DFT results

crystal & symmetry & system & method & remark & result & measured \\
\hline
Ti5Ni3 & P4/mmm & +1.2% biaxial strain in the (001) plane & r²SCAN & - & density of states within about 0.2 eV of the Fermi energy 0.988 states/eV per atom; E_strained − E_unstrained 1.623 meV per atom; average in-plane stress (σxx + σyy)/2 (tensile > 0) 1.457 GPa & - \\
GeH3Br & Cmc21 & - & r2SCAN-L & doubtful: it includes the strain energy of another functional's geometry & heat of formation -0.17 eV per atom & - \\
alpha-B & R-3m & +1.6% uniaxial strain along [11-20], other dimensions held & r²SCAN & - & directional harmonic mean hole mass ⟨1/mh*⟩⁻¹ 0.285 mₑ; E_strained − E_unstrained 2.426 meV per atom; uniaxial normal stress (compression negative) 6.764 GPa & unstrained B (β-rhombohedral, R-3m): hole mass = 1.8 m_e \\
VCo3 & Pm-3m & +0.8% biaxial strain in the (001) plane & MEAM (force field) & - & E_strained − E_unstrained 1.059 meV per atom; average in-plane stress (σxx + σyy)/2 (tensile > 0) 1.881 GPa & - \\
Hf4C2AsSe & P-6m2 & -2.25% biaxial strain in the (0001) plane & WC & - & density of states within about 0.2 eV of the Fermi energy 0.290 states/eV per atom & - \\
Sc4AuAg2Al & R-3m & - & GGA-PBEsol & - & average volume per atom 19.2 Å3/atom & - \\
Hf-Co-Cu-Au compound Hf6Co4Cu5Au & Amm2 & P = 16 GPa & OFR2 & - & density of states within about 0.4 eV of the Fermi energy 0.687 states/eV per atom & - \\
ScTi2Cr3 & P4/mmm & - & GGA-PBEsol & not the ground state & net magnetization 0.85 Bohr magnetons per atom & - \\